First-principles data

compound & symmetry & system & functional & remark & result & lab value \\
\hline
MoCaSrBaO$_{6}$ & F$\bar{4}$3m, #216 & - & r2SCAN+rVV10 & - & volume 14.3 Å³ per atom & - \\
ReCr$_{4}$ & I4/m, #87 & (301)-oriented surface & r2SCAN & - & surface energy 3.08 J/m² & - \\
TlSb15Br48 & Cm & - & HSE06+D3 & - & calculated band gap 2.91 eV & - \\
Al$_{5}$Tm$_{3}$O$_{12}$ garnet & - & - & r2SCAN & - & energy of formation -3.62 eV per atom & - \\
InLuO$_{3}$ & Ibca, #73 & - & an optimally tuned hybrid (PBE-based, with a spin-orbit correction) & - & calculated excess of the least direct gap over the band gap, by the optimally tuned hybrid 0.00 eV & - \\
CaAl2Si2-type Cd$_{2}$BaAs$_{2}$ & P$\bar{3}$m1, #164 & - & HSE06 & - & net moment 0.00 μB per atom & - \\
Fe3Ni12Ge & P4/mmm & (112) surface & r2SCAN & - & surface energy 2.36 J/m² & - \\
Al$_{2}$GeS & I$\bar{4}$2d, #122 & - & rev-vdW-DF2 & - & density 2.97 g/cm³; energy above competing phases 35 meV/atom & - \\
Mg15HgC8 & F-43m & - & r2SCANh & - & energy of formation 0.24 eV per atom & - \\
C$_{4}$O$_{2}$S$_{4}$ & P2$_{1}$/c, #14 & - & r2SCAN+rVV10 & - & density 2.11 g/cm³; energy above competing phases 269 meV/atom; cohesive energy 5.03 eV/atom & - \\
Sr$_{2}$GeO$_{4}$ & P2$_{1}$/c, #14 & - & a search for hops corrected in HSE06 (with a learned potential, which alone relaxed some or all structures) & - & migration barrier for interstitial H along the easiest path, by HSE06 0.643 eV & - \\
PtSi$_{7}$O$_{16}$ & C2, #5 & - & r2SCAN & - & bulk modulus 40 GPa & - \\
β-GaO$_{2}$H & - & (010)-oriented surface & r2SCAN+rVV10 & - & ionization potential 5.52 eV & - \\
ZnH$_{2}$C$_{4}$O$_{4}$ & C2/c, #15 & B replacing C & the study of a defect (r2SCAN, against HSE06's band edges, with one trapped carrier's self-interaction removed) & - & defect's formation energy in mid-gap, under the growth that favours it 2.23 eV & - \\
PbSb2O6-type CaSb$_{2}$O$_{6}$ & P$\bar{3}$1m, #162 & - & an optimally tuned hybrid with spin-orbit coupling & - & calculated band gap 5.98 eV & band gap = 3.6 eV (layered structure) \\
Nb$_{4}$BeCu$_{8}$Y$_{3}$Sr$_{8}$O$_{32}$ & P1, #1 & - & r2SCAN+U & - & energy of formation -2.59 eV per atom & - \\
Ti3Ni4Ga2 & P-3m1 & (01-12) surface, no spin & r2SCAN & - & work function 3.78 eV & - \\
La2Zn5Pb & Cmcm & - & r2SCAN & - & energy of formation -0.47 eV per atom & - \\
BaGe$_{2}$O$_{5}$ & Cmce, #64 & - & G₀W₀@r2SCAN & - & calculated excess of the least direct gap over the band gap by G0W0, before the exciton 0.00 eV & - \\
CuGa3(NO2)4(NO3)16 & C2 & (100) surface & r2SCAN+rVV10 & - & surface energy 0.19 J/m² & - \\
Zn$_{4}$CdS$_{5}$ & P6$_{3}$mc, #186 & (11$\bar{2}$0)-oriented surface & r2SCAN & - & ionization potential 6.30 eV & - \\
Ruddlesden–Popper Ti$_{2}$Sr$_{3}$O$_{7}$ & - & - & r2SCAN & no self-trapped carrier was found & electron self-trapping energy 0.00 eV; self-trapping energy of an electron on a metal or metalloid 0.00 eV & - \\
Cr$_{7}$Mg$_{16}$N$_{24}$S & Pm, #6 & - & r2SCAN & the magnetic order is undecided & largest atomic moment 1.10 μB; magnetisation 0.17 T & - \\
Ti$_{4}$Sr$_{3}$BaO$_{12}$ & P4/mmm, #123 & - & r2SCAN & - & net moment 0.00 μB per atom & - \\
Mg2ZnS3 & Cmc21 & - & evGW0 & - & calculated band gap 5.20 eV & - \\
Ga$_{2}$CuLiSe$_{4}$ & I$\bar{4}$, #82 & (110)-oriented surface & r2SCAN & - & surface energy 0.44 J/m² & - \\
TbSb$_{3}$S$_{6}$ & P2$_{1}$/m, #11 & H interstitial & r2SCAN+rVV10, against HSE06's band edges & 4f levels left out & defect's deepest level, from the nearer band edge 0.53 eV; defect's donor level, below the conduction-band bottom 0.53 eV; defect's acceptor level, above the valence-band top 0.99 eV & - \\
SnBeCu$_{2}$S$_{4}$ & I$\bar{4}$, #82 & - & r2SCAN+rVV10 & - & density 4.38 g/cm³; energy above competing phases 15 meV/atom; cohesive energy 4.12 eV/atom & - \\
Sn$_{6}$PtBa$_{2}$ & P$\bar{3}$m1, #164 & - & r2SCAN+rVV10 & - & density 7.70 g/cm³; energy above competing phases 49 meV/atom; cohesive energy 4.10 eV/atom; states at Fermi level 0.41 per eV per atom & - \\
WIn$_{3}$O$_{7}$ & Cmcm, #63 & - & r2SCAN & - & net moment 0.00 μB per atom & - \\
beta-Ti$_{2}$Se & - & (011)-oriented surface & r2SCAN & - & work function 3.25 eV & - \\
Cu7Ge & Fm-3m & interstitial B & r2SCAN & sensitive to the k-mesh & binding energy of one added B atom -2.00 eV & - \\